HSE06 on r²SCAN geometries run on a-InGaZnO (In:Ga:Zn = 1:1:2), metal with a share of the trapped electrons at an O vacancy holding one H (charge -1; with two electrons trapped on metals) (remark: such values missed their lab check; a learned potential made the glass; most sites may ionize in a larger cell; some sites include a lasting rearrangement of the glass; most sites are probably less stable than at charge +1) finished: ⁶⁷Zn QCC magnitude (C_Q), avg. of 14 sites where the metal is Zn = 23.6 MHz, smallest absolute ⁶⁷Zn quadrupole coupling constant C_Q among 14 sites occupied by Zn = 12.3 MHz, ⁶⁷Zn NMR quadrupolar coupling magnitude abs(C_Q), highest of 14 Zn sites = 43.1 MHz, 1σ spread in the magnitude of C_Q(⁶⁷Zn) across 14 Zn sites = 9.0 MHz
HSE06 on r²SCAN geometries run on indium zinc oxide (amorphous, 2 In per 1 Zn), nearest metal to an H on metal at two interstitial H from a split H2 (charge 0) (remark: such values missed their lab check; a learned potential made the glass) finished: ⁶⁷Zn QCC magnitude (C_Q), avg. of 4 sites where the metal is Zn = 18.9 MHz, smallest absolute ⁶⁷Zn quadrupole coupling constant C_Q among 4 sites occupied by Zn = 15.6 MHz, ⁶⁷Zn NMR quadrupolar coupling magnitude abs(C_Q), highest of 4 Zn sites = 22.9 MHz, 1σ spread in the magnitude of C_Q(⁶⁷Zn) across 4 Zn sites = 3.5 MHz
HSE06 on r²SCAN geometries run on low-density amorphous structure of InGaZnO4 at 5.24 grams per cubic centimetre, nearest metal to an H on metal at an O vacancy holding one H (charge -1; with two electrons trapped on metals) (remark: such values missed their lab check; a learned potential made the glass; some sites may ionize in a larger cell; most sites are probably less stable than at charge +1) finished: ⁶⁷Zn QCC magnitude (C_Q), avg. of 12 sites where the metal is Zn = 26.3 MHz, smallest absolute ⁶⁷Zn quadrupole coupling constant C_Q among 12 sites occupied by Zn = 13.8 MHz, ⁶⁷Zn NMR quadrupolar coupling magnitude abs(C_Q), highest of 12 Zn sites = 52.8 MHz, 1σ spread in the magnitude of C_Q(⁶⁷Zn) across 12 Zn sites = 11.6 MHz, average absolute quadrupolar coupling constant C_Q of Zn-67, 3 sites bonded to 2 O and 1 H = 31.1 MHz, average absolute quadrupolar coupling constant C_Q of Zn-67, 9 sites bonded to 3 O and 1 H = 24.7 MHz
r²SCAN run on amorphous In-Ga-Zn oxide (In:Ga:Zn = 4:1:1), metal with a share of the trapped electrons at interstitial H (charge -1; with two electrons trapped on metals) (remark: such values missed their lab check; a learned potential made the glass; most sites may ionize in a larger cell; some sites include a lasting rearrangement of the glass; most sites are probably less stable than at charge +1) finished: ⁶⁷Zn QCC magnitude (C_Q), avg. of 4 sites where the metal is Zn = 29.9 MHz, smallest absolute ⁶⁷Zn quadrupole coupling constant C_Q among 4 sites occupied by Zn = 15.5 MHz, ⁶⁷Zn NMR quadrupolar coupling magnitude abs(C_Q), highest of 4 Zn sites = 47.3 MHz, 1σ spread in the magnitude of C_Q(⁶⁷Zn) across 4 Zn sites = 15.1 MHz
LAK on r²SCAN geometries run on a-InGaZnO (In:Ga:Zn = 1:3:2), metal atom (of those within 4 Å) whose 1s level changes most at interstitial H (charge +1) (remark: such values missed their lab check; a learned potential made the glass; some sites include a lasting rearrangement of the glass) finished: ⁶⁷Zn QCC magnitude (C_Q), avg. of 15 sites where the metal is Zn = 28.5 MHz, smallest absolute ⁶⁷Zn quadrupole coupling constant C_Q among 15 sites occupied by Zn = 16.5 MHz, ⁶⁷Zn NMR quadrupolar coupling magnitude abs(C_Q), highest of 15 Zn sites = 52.7 MHz, 1σ spread in the magnitude of C_Q(⁶⁷Zn) across 15 Zn sites = 11.2 MHz, average magnitude of C_Q(⁷¹Ga) over 15 such Ga sites = 17.5 MHz, smallest magnitude of the ⁷¹Ga quadrupole coupling constant C_Q over 15 sites where the metal is Ga = 5.7 MHz
HSE06 on r²SCAN geometries run on indium zinc oxide (amorphous, 1 In per 2 Zn), metal with a share of the trapped electrons at an O vacancy (charge 0) (remark: such values missed their lab check; a learned potential made the glass; some sites may ionize in a larger cell; some sites aren't minima in HSE06; some sites include a lasting rearrangement of the glass) finished: ⁶⁷Zn QCC magnitude (C_Q), avg. of 23 sites where the metal is Zn = 24.6 MHz, smallest absolute ⁶⁷Zn quadrupole coupling constant C_Q among 23 sites occupied by Zn = 5.8 MHz, ⁶⁷Zn NMR quadrupolar coupling magnitude abs(C_Q), highest of 23 Zn sites = 55.4 MHz, 1σ spread in the magnitude of C_Q(⁶⁷Zn) across 23 Zn sites = 14.3 MHz, mean abs(C_Q) of ⁶⁷Zn over 3 sites coordinated by 2 O = 42.4 MHz, mean abs(C_Q) of ⁶⁷Zn over 19 sites coordinated by 3 O = 21.4 MHz
HSE06 on r²SCAN geometries run on a-InGaZnO (In:Ga:Zn = 3:1:1), metal with a share of the trapped electrons at an O vacancy holding one H (charge -1; with two electrons trapped on metals) (remark: such values missed their lab check; a learned potential made the glass; most sites may ionize in a larger cell; some sites include a lasting rearrangement of the glass; most sites are probably less stable than at charge +1) finished: ⁶⁷Zn QCC magnitude (C_Q), avg. of 5 sites where the metal is Zn = 24.4 MHz, smallest absolute ⁶⁷Zn quadrupole coupling constant C_Q among 5 sites occupied by Zn = 12.5 MHz, ⁶⁷Zn NMR quadrupolar coupling magnitude abs(C_Q), highest of 5 Zn sites = 37.9 MHz, 1σ spread in the magnitude of C_Q(⁶⁷Zn) across 5 Zn sites = 12.1 MHz